Task: estimate the r²SCAN result for LaPd2Rh2Hg [Imm2].
Answer: mean separation ⟨d⟩ between rhodium and its 6 closest neighbors 2.683 Å

Q: What does r²SCAN give for CoRhSb4 [Pc]?
A: The mean separation ⟨d⟩ between rhodium and its 6 closest neighbors is 2.629 Å and the mean separation ⟨d⟩ between cobalt and its 6 closest neighbors is 2.572 Å.